Computed values

perovskite (BaZrO3)_8 containing 1 substitutional Cd at Ba positions, unstressed, Pm symmetry, axes ordered a ≤ b ≤ c (pseudocubic); r2SCAN+rVV10 (remark: not checked against measurements; includes local shifts around the defects); avg. Zr polar shift ∥ a: 0.000 angstrom; average b-axis polar displacement of zirconium atoms: 0.021 angstrom; average c-axis polar displacement of zirconium atoms: 0.042 angstrom
perovskite-type BaZrO3 with 1 Zr atom and 2 O atoms removed from a cell of 8 formula units, most stable configuration found, stress-free, Pm symmetry, pseudocubic setting (a ≤ b ≤ c); PBEsol (remark: not checked against measurements; its symmetry isn't settled; includes local shifts around the defects); avg. Zr polar shift ∥ a: 0.043 angstrom; average b-axis polar displacement of zirconium atoms: 0.061 angstrom; average c-axis polar displacement of zirconium atoms: 0.000 angstrom
BaZrO3 perovskite with 1 Zn on Zr sites and 1 oxygen vacancy per 8 f.u., lowest-energy config. found, stress = 0, SG Cm, pseudocubic a ≤ b ≤ c; LDA (remark: not checked against measurements; includes local shifts around the defects); avg. Zr polar shift ∥ a: 0.005 angstrom; average b-axis polar displacement of zirconium atoms: 0.005 angstrom; average c-axis polar displacement of zirconium atoms: 0.047 angstrom